First-principles data

m-zirconia, (Ge_Zr + La_Zr) complex, lowest-energy structure taken separately for each charge; DD-r²SCAN (remark: the pair may not be bound; not checked against measurements); relaxation volume for q = -3, EF at the VBM: 31.1 Å3; Ω_rel for q = -3 with EF at the conduction-band minimum: 30.2 Å3; dE_f/dε_∥ ((001) biaxial strain, tension positive, charge state -3, EF = E_VBM): -349 meV/%; strain coefficient of the formation energy for uniaxial stress along [100], tension positive, charge state q = -3, EF = VBM: -284 meV/%
Si (silicon), (Zn_Si + Ni_i) complex, lowest-energy structure taken separately for each charge; r2SCAN; relaxation volume for q = -1, EF at the VBM: 6.6 Å3; Ω_rel for q = -1 with EF at the conduction-band minimum: 9.4 Å3; lower bound over defect orientations of the formation energy change per unit tensile biaxial strain in the (001) plane, charge -1, Fermi level at VBM: -64 meV/%; largest (most positive) strain derivative of the formation energy among defect orientations, (001) biaxial tension, charge state -1, Fermi level at the valence band maximum: -24 meV/%; strain derivative of the defect formation energy for uniaxial stress along [110] (tensile strain positive), charge state -1, EF at the VBM, minimum over defect orientations: -53 meV/%; upper limit over orientations of the formation energy vs. tensile strain slope, uniaxial stress along [110], charge -1, Fermi energy at the valence band edge: 31 meV/%